[ωB97X-D3(BJ)] gaseous Ni(Me-amd)2, name: bis(N,N'-dimethylacetamidinato)nickel: nickel–nitrogen distance (centre to ligand) = 1.917 Å, θ_min(N–Ni–N) = 69 deg, widest angle at nickel between two Ni–N bonds = 180 deg